Calculated properties

We ran DFT-PBEsol on UNi2P2 in P4/nmm and found that its isotropic shear modulus μ (Hill approximation) is 53.42 GPa, its E_VRH is 146.3 GPa, its stiffness matrix element C11 is 251.6 GPa, its stiffness matrix element C12 is 159.2 GPa, its stiffness matrix element C13 is 146.0 GPa and its stiffness matrix element C33 is 277.9 GPa. We ran SevenNet-l3i5 (machine-learned potential) on Sc2MoS in R-3m and found that its average volume per atom is 18.1 Å3/atom. When NiKBaF6 in P312, No. 149 is calculated with MACE-MPA-0 (machine-learned potential), the average volume per atom is 18.7 Å3/atom. When Ag5Mn2Sb in I4mm is calculated with DFT-r2SCAN, the average volume per atom is 18.0 Å3/atom. When In2Au4Ca in I4/mmm, No. 139 (-3% biaxial strain in the (100) plane) is calculated with DFT-HSE06, the density of states within about 0.2 eV of the Fermi energy is 0.275 states/eV per atom. When PdFe3Ir3 in Cmcm, No. 63 is calculated with MACE-MPA-0 (machine-learned potential) (remark: without LO-TO splitting), the ω_max(Γ) is 224 cm^-1. When HfZr3Si8 in Cm (Cm order) is calculated with DFT-HSE06, the density of states within about 0.4 eV of the Fermi energy is 0.224 states/eV per atom. When In2CoAu2Ag in P3m1, No. 156 is calculated with DFT-PBEsol, the E_f is 0.05 eV/atom.